TiTaN₂ (101̄4) surface [R3̄m] by r2SCAN (remark: on (10−14), C next to Ta, H to N and Ta) → r2SCAN activation energy for CH₄ dissociation from the gas phase 1.12 eV, ΔE‡_diss(CH₄*, r²SCAN) 1.26 eV, energy of the CH₄ dissociation transition state with the r2SCAN functional 1.12 eV